Simulation summary

r2SCAN meta-GGA predicts that Hg3SnSe2Br6 (space group C2/m) has a cell volume per atom of 33 A^3/atom.
HSE06 hybrid DFT gives monoclinic Ba$_2$SrWS$_6$ (space group C2/m, #12) a computed band gap of 1.1 eV.
r2SCAN meta-GGA predicts that Ti4Mn3Pd (space group P4/mmm) (+1.6% uniaxial strain along [110], other dimensions held) (remark: doubtful) has a computed band gap of 0.0 eV.
r2SCAN meta-GGA gives tetragonal IrCu$_8$ (space group I4/mmm, #139) a length of lattice vector a of 7.634 Å, a c-axis lattice parameter of 3.662 Å, a ρ of 10.90 g/cm3 and an average nearest-neighbour interatomic distance of 2.517 Å.
HSE06 hybrid DFT gives CBr2Se4 (space group Pna21) a computed E$_g$^dir of 2.353 eV and a harmonic average of the effective mass of holes over crystal directions of 2.809 m_e.
vdW-DF-C09 predicts that tetragonal IrCu$_7$ (space group P4/mmm, #123) (remark: doubtful: it includes the strain energy of another functional's geometry) has a formation enthalpy of 0.1 eV per atom.
HSE06 hybrid DFT gives triclinic CaGe$_2$O$_5$ (space group P-1, #2) ((010) plane strained biaxially by +3%, remaining dimensions unchanged) a computed band gap of 3.9 eV.
DSH predicts that Mg2CdZnS4 (space group P3m1) (+2.4% biaxial strain in the (0001) plane) has a computed band gap of 3.7 eV.